Computed values

## rhombohedral KSc(CO₃)₂ in R3̄m
r2SCAN results
magnetization M: 0.00 μ_B/atom

## monoclinic ZnAl₂Te₄ in P2₁/m
r2SCAN+rVV10 results
magnetization M: 0.00 μ_B/atom

## monoclinic Y₁₁Ni₆Cd₂ in Cm
r2SCAN results
magnetization M: 0.00 μ_B/atom

## cubic Cu₂CoO₄ in Fd3̄m
r2SCAN results
magnetization M: 0.10 μ_B/atom

## cubic MnFe₂S₄ in Fd3̄m
r2SCAN results
magnetization M: 0.71 μ_B/atom

## trigonal BaBPO₅ in P3₁21
r2SCAN results
magnetization M: 0.00 μ_B/atom

## monoclinic Ti₂N₂ICl in P2₁/m
rev-vdW-DF2 results
magnetization M: 0.00 μ_B/atom

## hexagonal Na₃Mg₄Zn₆ in P6/mmm
r2SCAN results
magnetization M: 0.00 μ_B/atom